Calculated properties

monoclinic HfO<sub>2</sub> in P2<sub>1</sub>/c, No. 14, iridium incorporated on the hafnium sublattice | r2SCAN meta-GGA | distance from the Ir atom to its nearest neighbour, O (charge +3): 1.89 Å | displacement of the Ir atom from the lattice site (charge +3): 0.04 Å | distance from the Ir atom to its nearest neighbour, O (charge -1): 2.02 Å | displacement of the Ir atom from the lattice site (charge -1): 0.29 Å | distance from the Ir atom to its nearest neighbour, O (charge -3): 2.00 Å | displacement of the Ir atom from the lattice site (charge -3): 0.93 Å